## Cu₂P₂SeS [Cc, no. 9]
r2SCAN results
crystal density: 4.57 g/cm³
energy relative to the most stable decomposition products: 20 meV per atom
cohesive energy: 3.57 eV per atom

## Pd₄PtZnSe [P4/mmm, no. 123]
r2SCAN results
lowest optical phonon frequency ω_opt(Γ): 84 1/cm
maximum zone-center phonon frequency without the nonanalytic correction: 217 1/cm

## HgTaS₂ [Pbcm, no. 57]
rev-vdW-DF2 results
crystal density: 8.43 g/cm³
D(EF): 0.49 per eV per atom

## ScOI (scandium oxyiodide) [R-3m, no. 166]
optB86b-vdW results
calculated direct band gap: 1.93 eV

## zinc-blende ZnSe [F-43m, no. 216]
PBEsol, fully quasi-harmonic results
fully quasi-harmonic average linear thermal expansivity at room temperature using the PBEsol functional: 7.7 ppm/K
expt.: linear thermal expansion coefficient 7.7 10⁻⁶/K (Kodak Irtran 4)

## TlAcSe₂ [P6₃/mmc, no. 194]
HSE06 results
calculated direct band gap: 2.72 eV

## MgZn2-type BaMg₂
r2SCAN results
lowest principal value of ρe-ph at room temperature from the r2SCAN functional: 43.30 uOhm cm
maximum-to-minimum directional resistivity ratio from the r²SCAN functional: 3.07
Ziman resistivity ρe-ph at T = 77 K (r²SCAN): 11.01 uOhm cm
r2SCAN phonon-limited TCR at room temperature: 0.348 % per K
τ_Drude (300 K, r2SCAN): 9.6 fs
r2SCAN plasma frequency: 3.02 eV

## KNaMg2As2 [P4mm]
DD-r2SCANH with spin-orbit coupling results
calculated energy band gap: 2.17 eV